Neutral interstitial hydrogen in La₂LuO₉Y₃ (space group P3m1, No. 156) (45-atom simulation cell) was studied in DFT-r2SCAN, where its net spin moment of the cell equals 1 μB and its largest spin moment on one atom equals 0.091 μB.